{"formula": "Be7O6S", "sg": "P6_3", "xc": "r2SCAN+rVV10", "volume per atom [Å^3/atom]": 7.8}
{"formula": "Pb2Sb3O9Br", "sg": "R-3", "xc": "HSE06+D3", "volume per atom [Å^3/atom]": 16.4}